{"compound": "MgCu2Si2", "space_group": "I4/mmm, #139", "method": "DFT (PBEsol)", "calculated bandgap energy [eV]": 0.00}
{"compound": "PdBe2", "space_group": "R-3m, #166", "method": "DFT (PBEsol)", "ΔHf [eV/atom]": -0.43}
{"compound": "ZnBe3Se4", "space_group": "P-4m2, #115", "method": "DD-RSH-CAM with spin-orbit coupling", "calculated bandgap difference (lowest direct − fundamental, DD-RSH-CAM) [eV]": 0.00}
{"compound": "FeCoAlSi", "space_group": "F-43m, #216", "method": "DFT (PBEsol)", "mean atomic volume [Å^3/atom]": 10.6}
{"compound": "CuHg2AlTe4", "space_group": "Pmn2_1, #31", "method": "r²SCAN+rVV10", "r2SCAN phonon thermal conductivity in the a direction at room temperature from Boltzmann transport theory [W/(m K)]": 1.34, "κL along b at room temperature (r2SCAN, phonon BTE) [W/(m K)]": 0.83, "lattice contribution to the c-axis thermal conductivity at room temperature from Boltzmann transport theory at the r2SCAN level [W/(m K)]": 1.00, "Λ at κ_cum/κL = 0.5 (r2SCAN phonon BTE, 300 K) [nm]": 53.7, "directionally averaged lattice thermal conductivity κl at room temperature for a monoisotopic composition (Peierls–Boltzmann equation, r2SCAN) [W/(m K)]": 1.06, "four-phonon scattering fraction for heat-carrying modes at room temperature from the Boltzmann transport equation with r2SCAN [%]": 26.6}
{"compound": "LuMg2S3", "space_group": "P-3m1, #164", "method": "r2SCAN meta-GGA", "shear modulus of elasticity [GPa]": 55, "Young modulus [GPa]": 137}
{"compound": "Ba3Bi2O6", "space_group": "I4/mmm", "method": "r2SCAN meta-GGA", "ΔHf [eV/atom]": -2.18}
{"compound": "AgGa3", "space_group": "Pm-3m, #221", "method": "r²SCAN+rVV10", "mean atomic volume [Å^3/atom]": 17.4}
{"compound": "LiMoOCl2F3", "space_group": "C2/m, #12", "method": "rev-vdW-DF2", "crystal density [g/cm3]": 2.61}
{"compound": "TaMo3", "space_group": "Immm, #71", "method": "r2SCAN meta-GGA", "shear modulus of elasticity [GPa]": 115, "Young modulus [GPa]": 301}
{"compound": "Ba3ZnTe2S3 (10-10)", "space_group": "P6_3/m, #176", "method": "r²SCAN+rVV10", "surface energy γ [J m-2]": 0.38}
{"compound": "Ag2ZnSiTe4", "space_group": "I-42m", "method": "HSE06 hybrid DFT", "calculated Eg^dir [eV]": 0.96}
{"compound": "Ni7GeO12", "space_group": "C2, #5", "method": "r²SCAN+U", "ΔHf [eV/atom]": -1.09}
{"compound": "Ni3Be2Si (10-12)", "space_group": "P-3m1, #164", "system": "spin-unpolarized", "method": "r2SCAN meta-GGA", "surface energy γ [J m-2]": 1.99}
{"compound": "YAuO2", "space_group": "P2/c, #13", "method": "r2SCAN meta-GGA", "shear modulus of elasticity [GPa]": 46, "Young modulus [GPa]": 122}
{"compound": "Ba2ZnN2", "space_group": "I4/mmm, #139", "method": "HSE06 hybrid DFT", "calculated bandgap energy [eV]": 1.28}